Simulation summary

Calculations on H loss from cyclo[CH2CH2CH2CH2CH2]* to the surface, giving cyclo[CH2CH2CH2CH2CH]* + H*, on Al/Ru-terminated RuAl(110) with r²SCAN+rVV10//rev-vdW-DF2 (remark: not checked against measurements; the slab's lower magnetic state isn't used) yield a reaction energy relative to isolated adsorbed species, without coadsorbate interactions of -0.40 eV.

Calculations on an In atom (with a share of the trapped electrons; neighbours O at 2.15, 2.18, 2.20 and 2.47 Å; nearest metal Ga at 2.70 Å; 2.86 Å from the defect) at interstitial H (charge -1; as a hydroxyl; nearest metals Ga at 2.3 Å, Ga at 2.5 Å, In at 2.6 Å, Ga at 2.6 Å and In at 2.9 Å) in indium gallium oxide (amorphous, 1 In per 1 Ga) with LAK on r²SCAN geometries (remark: such values missed their lab check, which had only other elements; a learned potential made the glass; metals trap two of the electrons, and in HSE06 such forms are almost never as stable as charge +1; includes a lasting rearrangement of the glass; the sign means little, as η is near 1) yield a ¹¹⁵In quadrupole coupling C_Q (eQV_zz/h) of 239 MHz and a ηQ of 0.98.